With r²SCAN+rVV10, we obtain for PuI₂Cl (space group Immm, #71) an average QTAIM atomic volume of Pu of 22.0 Å³, an average QTAIM atomic volume of I of 51.2 Å³ and an average QTAIM atomic volume of Cl of 35.6 Å³.
With r²SCAN, we obtain for Sc₃AlO (space group Pm-3m, #221) an average QTAIM atomic volume of Sc of 12.5 Å³, an average QTAIM atomic volume of Al of 34.3 Å³ and an average QTAIM atomic volume of O of 11.8 Å³.
Calculations on Pb₂SiO₄ (space group P-1, #2) with r²SCAN yield an average QTAIM atomic volume of Pb of 24.0 Å³, an average QTAIM atomic volume of Si of 2.8 Å³ and an average QTAIM atomic volume of O of 15.5 Å³.
Calculations on Dy₃Ni₆Al₂ (space group Im-3m, #229) with r²SCAN yield an average QTAIM atomic volume of Dy of 18.0 Å³, an average QTAIM atomic volume of Ni of 16.2 Å³ and an average QTAIM atomic volume of Al of 10.9 Å³.
Calculations on BaAl₂GeO₆ (space group C2/c, #15) with r²SCAN yield an average QTAIM atomic volume of Ba of 24.1 Å³, an average QTAIM atomic volume of Al of 3.6 Å³, an average QTAIM atomic volume of Ge of 7.5 Å³ and an average QTAIM atomic volume of O of 17.0 Å³.
Calculations on RbIn₂NpCl₆ (space group R3, #146) with r²SCAN+U yield an average QTAIM atomic volume of Rb of 28.1 Å³, an average QTAIM atomic volume of In of 34.1 Å³, an average QTAIM atomic volume of Np of 21.8 Å³ and an average QTAIM atomic volume of Cl of 36.2 Å³.
Calculations on ScBC (space group Immm, #71) with r²SCAN yield an average QTAIM atomic volume of Sc of 9.6 Å³, an average QTAIM atomic volume of B of 6.7 Å³ and an average QTAIM atomic volume of C of 10.8 Å³.
With r²SCAN, we obtain for Zr2Ni3AuAl2 (space group P3m1) an average QTAIM atomic volume of Zr of 13.7 Å³, an average QTAIM atomic volume of Ni of 18.1 Å³, an average QTAIM atomic volume of Au of 25.5 Å³ and an average QTAIM atomic volume of Al of 8.3 Å³.
With r²SCAN, we obtain for MgTi2CrIr2Al2 (space group P-4m2) an average QTAIM atomic volume of Mg of 5.2 Å³, an average QTAIM atomic volume of Ti of 9.9 Å³, an average QTAIM atomic volume of Cr of 13.2 Å³, an average QTAIM atomic volume of Ir of 31.3 Å³ and an average QTAIM atomic volume of Al of 7.6 Å³.
With r²SCAN, we obtain for BaLaPd₄In₂ (space group P-6m2, #187) an average QTAIM atomic volume of Ba of 28.8 Å³, an average QTAIM atomic volume of La of 22.0 Å³, an average QTAIM atomic volume of Pd of 23.8 Å³ and an average QTAIM atomic volume of In of 22.9 Å³.
With r²SCAN, we obtain for Mg4In2N (space group I41/amd) an average QTAIM atomic volume of Mg of 6.4 Å³, an average QTAIM atomic volume of In of 39.8 Å³ and an average QTAIM atomic volume of N of 22.0 Å³.
With r²SCAN, we obtain for Ca₂LaAgF₈ (space group I4/mmm, #139) an average QTAIM atomic volume of Ag of 18.6 Å³, an average QTAIM atomic volume of Ca of 11.6 Å³, an average QTAIM atomic volume of La of 17.9 Å³ and an average QTAIM atomic volume of F of 14.4 Å³.
With r²SCAN, we obtain for Sc₂ZrRu₃Ge₃ (space group Amm2, #38) an average QTAIM atomic volume of Sc of 10.4 Å³, an average QTAIM atomic volume of Zr of 13.3 Å³, an average QTAIM atomic volume of Ru of 19.6 Å³ and an average QTAIM atomic volume of Ge of 17.9 Å³.
With r²SCAN, we obtain for HfNi₆Al (space group P4/mmm, #123) an average QTAIM atomic volume of Hf of 11.8 Å³, an average QTAIM atomic volume of Ni of 12.8 Å³ and an average QTAIM atomic volume of Al of 5.2 Å³.
With r²SCAN, we obtain for Sr2PdPt4Sb3 (space group P-4m2) an average QTAIM atomic volume of Sr of 18.7 Å³, an average QTAIM atomic volume of Pd of 19.8 Å³, an average QTAIM atomic volume of Pt of 25.0 Å³ and an average QTAIM atomic volume of Sb of 22.2 Å³.
With r²SCAN, we obtain for HgRh₂S₄ (space group Fd-3m, #227) an average QTAIM atomic volume of Hg of 24.7 Å³, an average QTAIM atomic volume of Rh of 14.3 Å³ and an average QTAIM atomic volume of S of 19.9 Å³.